First-principles data

## Nb in Im-3m, Si on Nb's site at the top of the slip by 1/2[1-11] on (110)
r²SCAN results
net atomic charge of Si from Bader analysis, site nearest the fault plane: -1.21 e
d_NN(Si), site closest to fault plane: 2.732 angstrom
silicon Bader net charge away from the fault (bulk-like site): -1.19 e
Si nearest-neighbour distance far from the fault plane: 2.833 angstrom
relaxation volume far from the fault: -5.6 Å³

## unpassivated silicon (100) in the p(2×2) tilted-dimer structure, surface Si atom (bonded to 3 Si, and to N of the adsorbate; 0.3 Å below the adsorbate-free surface's top heavy atom) beside intact adsorbed NMe3, coverage 0.85 × 10¹⁴ cm⁻²
r2SCAN on r2SCAN+rVV10 geometries results
ground-state QTAIM charge of Si: 0.24 e
net Bader charge of the core-ionized silicon atom, core-hole charge included: -0.57 e

## α-cristobalite SiO2(101) with 4.9 single silanols per nm², Si atom (in C2H7NSi; bonded to H and N, and to O of the surface) of the adsorbed product of the step O-SiH(NMe2)2* + H → O-SiH(NMe2)* + HNMe2 (earlier: SiH(NMe2)3 binds at O-H and loses NMe2 as HNMe2), coverage 0.61 per nm²
r2SCAN on r2SCAN+rVV10 geometries results
remark: the product may have lower forms
ground-state QTAIM charge of Si: 2.22 e
net Bader charge of the core-ionized silicon atom, core-hole charge included: 2.17 e
ground-state spin moment on the silicon atom: 0.29 Bohr magnetons
local spin magnetic moment on Si in the core-hole state: 0.36 Bohr magnetons
gain in QTAIM electron population of the adsorbate due to the core hole (exaggerates the charge transfer): 0.30

## bare NiSi(010), in the setting Pnma, whose b is the shortest axis, surface Si atom (bonded to 4 Ni and Si, and to Si of the adsorbate; 0.1 Å above the adsorbate-free surface's top heavy atom; one of 2 alike) beside reacted SiI4 (split into I2Si (on Ni and Si) and 2 × I (on Ni and Si)), coverage 0.89 per nm²
r2SCAN on r2SCAN+rVV10 geometries results
remark: the thin slab distorts; the surface is metastable, as it has a lower form; other products may be lower
ground-state QTAIM charge of Si: 0.48 e
net Bader charge of the core-ionized silicon atom, core-hole charge included: -0.65 e

## β-Si3N4(0001) surface with 6.0 OH and 6.0 NH groups per nm², surface Si atom (bonded to O and 3 N; 1.3 Å below the surface's top heavy atom; one of 9 alike)
r2SCAN on r2SCAN+rVV10 geometries results
remark: the surface is metastable, as it has a lower form
ground-state QTAIM charge of Si: 3.12 e
net Bader charge of the core-ionized silicon atom, core-hole charge included: 3.17 e

## orthorhombic Si2N2O in Cmc21, F–O complex (F_O–O_N), in the q = -2 charge state
r²SCAN results
QTAIM charge of a single Si atom 1.2 Å away from the defect centre: 2.70 e
QTAIM charge of a single Si atom 1.9 Å away from the defect centre: 1.88 e
QTAIM charge of a single Si atom 2.2 Å away from the defect centre: 1.83 e
QTAIM charge of a single O atom 2.4 Å away from the defect centre: -1.61 e
QTAIM charge of a single N atom 2.5 Å away from the defect centre: -2.26 e
mean QTAIM charge q(N) of 2 atoms 2.7 Å from the centre of the defect: -2.30 e

## Mo(110), with half a layer of O in threefold hollows (2×1), Si atom (bonded to 4 F, and to O of the surface) of intact adsorbed SiF4, coverage 0.89 per nm²
r2SCAN on r2SCAN+rVV10 geometries results
remark: partly dissociated, with a bond stretched by over 18%; at best metastable, as a reacted form is lower
ground-state QTAIM charge of Si: 3.27 e
net Bader charge of the core-ionized silicon atom, core-hole charge included: 3.49 e
gain in QTAIM electron population of the adsorbate due to the core hole (exaggerates the charge transfer): 0.41

## clean In2O3(111) (bixbyite, space group Ia-3), Si atom (in C3H9Si; bonded to 3 C, and to O of the surface) of reacted SiMe3Cl (split into C3H9Si (on O) and Cl (on In)), coverage 0.56 × 10¹⁴ cm⁻²
r2SCAN on r2SCAN+rVV10 geometries results
remark: other products may be lower
ground-state QTAIM charge of Si: 2.89 e
net Bader charge of the core-ionized silicon atom, core-hole charge included: 2.18 e
gain in QTAIM electron population of the adsorbate due to the core hole (exaggerates the charge transfer): 0.27

## bare C54-TiSi2(001), surface Si atom (bonded to 2 Si and 4 Ti, and to Ta of the adsorbate; 0.1 Å below the adsorbate-free surface's top heavy atom) beside reacted Ta(NMe2)5 (split into C8H24N4Ta (on Si and Ti) and C2H6N (on Ti)), coverage 0.64 per nm²
r2SCAN on r2SCAN+rVV10 geometries results
remark: the thin slab distorts; the surface is metastable, as it has a lower form; other products may be lower
ground-state QTAIM charge of Si: -0.74 e
net Bader charge of the core-ionized silicon atom, core-hole charge included: -1.26 e

## unpassivated germanium (100) in the p(2×2) tilted-dimer structure, Si atom (bonded to N and 3 C) of intact adsorbed SiMe3(NMe2), coverage 0.78 × 10¹⁴ cm⁻²
r2SCAN on r2SCAN+rVV10 geometries results
ground-state QTAIM charge of Si: 2.84 e
net Bader charge of the core-ionized silicon atom, core-hole charge included: 2.01 e
gain in QTAIM electron population of the adsorbate due to the core hole (exaggerates the charge transfer): 0.18

## Ir(111) with a quarter monolayer of O adsorbed at fcc hollows in a (2×2) pattern, Si atom (in ClHSi; bonded to H and Cl, and to O and Ir of the surface) of reacted SiH2Cl2 (split into ClHSi (on Ir and O), OH (with O from the slab, with no bond to the surface) and Cl (on Ir)), coverage 0.98 × 10¹⁴ cm⁻²
r2SCAN on r2SCAN+rVV10 geometries results
remark: other products may be lower
ground-state QTAIM charge of Si: 2.56 e
net Bader charge of the core-ionized silicon atom, core-hole charge included: 1.73 e
gain in QTAIM electron population of the adsorbate due to the core hole (exaggerates the charge transfer): 1.34

## cubic TiN in Fm-3m, Si substituting for Ti at the cation-centred (111) coherent twin boundary
r²SCAN results
net atomic charge of Si from Bader analysis, site nearest the fault plane: 2.90 e
d_NN(Si), site closest to fault plane: 1.805 angstrom
silicon Bader net charge away from the fault (bulk-like site): 3.06 e
Si nearest-neighbour distance far from the fault plane: 1.949 angstrom
relaxation volume far from the fault: -3.0 Å³

## clean CoSi2(111) surface with Si–Co–Si trilayer termination, Si atom (bonded to 2 H and 2 I) of intact adsorbed SiH2I2, coverage 0.91 × 10¹⁴ cm⁻²
r2SCAN on r2SCAN+rVV10 geometries results
remark: at best metastable, as a reacted form is lower
ground-state QTAIM charge of Si: 2.23 e
net Bader charge of the core-ionized silicon atom, core-hole charge included: 0.87 e
gain in QTAIM electron population of the adsorbate due to the core hole (exaggerates the charge transfer): 0.85

## gaseous ethoxytrimethylsilane (SiMe3(OEt)), Si atom (bonded to O and 3 C), isolated molecule
r2SCAN on r2SCAN+rVV10 geometries results
ground-state QTAIM charge of Si: 2.90 e
net Bader charge of the core-ionized silicon atom, core-hole charge included: 2.25 e

## Ru(0001)-(2×2) with 0.25 ML of O in hcp sites, Si atom (in C4H12N2Si; bonded to 2 N, and to O and Ru of the surface) of reacted SiH2(NMe2)2 (split into C4H12N2Si (on O and Ru) and 2 × H (on Ru)), coverage 0.99 × 10¹⁴ cm⁻²
r2SCAN on r2SCAN+rVV10 geometries results
remark: other products may be lower
ground-state QTAIM charge of Si: 2.67 e
net Bader charge of the core-ionized silicon atom, core-hole charge included: 2.25 e
gain in QTAIM electron population of the adsorbate due to the core hole (exaggerates the charge transfer): 1.15

## β-Ga2O3 in C2/m, Si–H complex (Si_Ga–H_i), charge 0, on the Ga site with 4 O at 1.84 to 1.87 Å, atom: Si with 1 H at 1.55 Å and 4 O at 1.70 to 1.75 Å, part of the defect
r²SCAN results
Si Bader charge q (ground state): 3.16 e